Calculated properties

Within HSE06, a (11-20)-oriented TiAgIn surface (space group No. 194) (7.0 Å film) (remark: doubtful: it includes the strain energy of another functional's geometry) is found to have a surface formation energy of 1.22 J/m^2.
a (001)-oriented HfTi4C2N3 surface (space group No. 12) (14.5 Å film) was studied in PBEsol, where its surface formation energy equals 2.60 J/m^2.
Within r2SCAN, a (010)-oriented Rb2In2As2O surface (space group No. 12) (6.4 Å film) is found to have a surface formation energy of 0.55 J/m^2.
a (001)-oriented Mg3SSe2 surface (space group No. 71) (11.4 Å film) was studied in r2SCAN+D4, where its surface formation energy equals 0.86 J/m^2.
a (10-10)-oriented ScAuIn surface (space group No. 194) (16.5 Å film) was studied in r2SCAN+D3(BJ)-ATM (remark: doubtful: it includes the strain energy of another functional's geometry), where its surface formation energy equals 1.51 J/m^2.
a (11-20)-oriented CaZrO3 surface (space group No. 161) (5.6 Å film) was studied in r2SCAN, where its surface formation energy equals 1.27 J/m^2.
Within PET-MAD-S 1.6 (machine-learned potential), a (110)-oriented AgAt surface (space group No. 216) (11.7 Å film) is found to have a surface formation energy of -0.02 J/m^2.
a (001)-oriented PtCu8 surface (space group No. 139) (5.4 Å film) was studied in PET-MAD-S 1.6 (machine-learned potential), where its surface formation energy equals 1.78 J/m^2.
a (10-11)-oriented Pd2AuSi4 surface (space group No. 166) (10.0 Å film) was studied in HSE06 (remark: doubtful: it includes the strain energy of another functional's geometry), where its surface formation energy equals 0.86 J/m^2.
Within HSE06, the (101) surface of AgAlSe2 (space group P42/m) (17.2 Å film) is found to have a surface formation energy of 0.32 J/m^2.
Within mBEEF, a (010)-oriented In2S3 surface (space group No. 70) (10.7 Å film) (remark: doubtful: it includes the strain energy of another functional's geometry) is found to have a surface formation energy of 0.25 J/m^2.
a (100)-oriented Ba4PBiO surface (space group No. 107) (12.8 Å film) was studied in LDA (remark: doubtful: it includes the strain energy of another functional's geometry), where its surface formation energy equals 0.73 J/m^2.
a (10-10)-oriented In5Sn surface (space group No. 155) (8.2 Å film) was studied in SevenNet-l3i5 (machine-learned potential), where its surface formation energy equals 0.27 J/m^2.
Within r2SCAN, a (100)-oriented Rh2Ge surface (space group No. 62) (10.8 Å film) is found to have a surface formation energy of 1.90 J/m^2.
Within MACE-MPA-0 (machine-learned potential), a (100)-oriented Ti2TaMo6 surface (space group No. 12) (7.7 Å film) is found to have a surface formation energy of 2.90 J/m^2.
a (10-10)-oriented D019 TiCo3 surface (space group No. 194) (8.7 Å film) was studied in BEEF-vdW (remark: doubtful: it includes the strain energy of another functional's geometry), where its surface formation energy equals 2.36 J/m^2.